At the r²SCAN level, Zr$_2$Pt$_2$Cu$_2$InAl in #115 shows an orbital-resolved DOS at E$_F$ for Zr 4d (eV⁻¹ per Zr atom) of 0.69, an orbital-resolved DOS at E$_F$ for Pt 5d (eV⁻¹ per Pt atom) of 0.20, an orbital-resolved DOS at E$_F$ for Cu 3d (eV⁻¹ per Cu atom) of 0.16, an orbital-resolved DOS at E$_F$ for In 5s (eV⁻¹ per In atom) of 0.012, an orbital-resolved DOS at E$_F$ for In 5p (eV⁻¹ per In atom) of 0.20 and an orbital-resolved DOS at E$_F$ for Al 3p (eV⁻¹ per Al atom) of 0.30. At the r²SCAN level, BaTa$_2$F$_{11}$ in #72 shows an orbital-resolved DOS at E$_F$ for Ba 5d (eV⁻¹ per Ba atom) of 0.005, an orbital-resolved DOS at E$_F$ for Ta 5d (eV⁻¹ per Ta atom) of 0.35 and an orbital-resolved DOS at E$_F$ for F 2p (eV⁻¹ per F atom) of 0.016.